{"formula": "SnGe3Si8", "sg": "#156", "xc": "HSE06", "remark": "doubtful: it includes the strain energy of another functional's geometry", "formation energy [eV/atom]": 0.07}
{"formula": "BaAg2Ge2", "sg": "#139", "xc": "BEEF-vdW", "formation energy [eV/atom]": -0.33}
{"formula": "Ag2HgSnS2Se2", "sg": "#42", "xc": "optPBE-vdW", "formation energy [eV/atom]": -0.24}
{"formula": "MoRu", "sg": "#221", "xc": "MS0", "formation energy [eV/atom]": 0.34}